Q: What does DFT-r2SCAN give for barium cerium(IV) phosphate in C2/c?
A: The electrons per atom (filled shells, Ba 5p) is 6.0, the band centre from the valence band top (filled shells, Ba 5p) is -10.05 eV, the electrons per atom (filled shells, Ce 5d) is 1.3, the band centre from the valence band top (filled shells, Ce 5d) is -3.49 eV, the electrons per atom (filled shells, Ce 4f) is 0.8 and the band centre from the valence band top (filled shells, Ce 4f) is -1.34 eV.

Task: estimate the r2SCAN+U result for BaMo(AsO4)2 in P-3.
Answer: electrons per atom (filled shells, As 4p) 1.2, band centre from the valence band top (filled shells, As 4p) -5.57 eV, electrons per atom (filled shells, O 2p) 5.0 and band centre from the valence band top (filled shells, O 2p) -3.33 eV

Task: estimate the r2SCAN+rVV10 result for Cs2HgBe2I6 in P-1.
Answer: electrons per atom (filled shells, Cs 5p) 6.0, band centre from the valence band top (filled shells, Cs 5p) -7.69 eV, electrons per atom (filled shells, Hg 5d) 10, band centre from the valence band top (filled shells, Hg 5d) -4.72 eV, electrons per atom (filled shells, I 5p) 5.3 and band centre from the valence band top (filled shells, I 5p) -1.63 eV

Q: What does DFT-r2SCAN give for Mn3Fe2 in P4132?
A: The electrons per atom (filled shells, Mn 3d) is 5.6, the band centre from the Fermi level (filled shells, Mn 3d) is -2.95 eV, the electrons per atom (filled shells, Fe 3d) is 6.9 and the band centre from the Fermi level (filled shells, Fe 3d) is -2.20 eV.